Calculations on an In atom (bonded to 5 O at 2.12 to 2.18 Å) in amorphous InGaZnO4 of low density (4.75 g/cm³) (defect-free, quenched sample 3) with HSE06 on r²SCAN geometries (remark: such values missed their lab check, which had only other elements; a learned potential made the glass) yield a ¹¹⁵In quadrupolar coupling constant C_Q of -39 MHz.